Simulation summary

harmonic phonons in HSE06 (as a correction to r²SCAN's) predicts that SrAgTeF [P4/nmm] has an average vibrational frequency calculated with the HSE06 hybrid functional of 125 1/cm, a HSE06 zero-point energy of 23.2 meV atom⁻¹, a wavenumber of the softest cell-doubling phonon with the HSE06 hybrid functional (negative when imaginary) of 31 1/cm, a highest phonon wavenumber from the HSE06 hybrid functional of 336 1/cm, a per-axis RMS thermal displacement of Te atoms at 0 K from HSE06 of 0.0404 angstrom and a HSE06 mean force constant of Te of 81 N/m.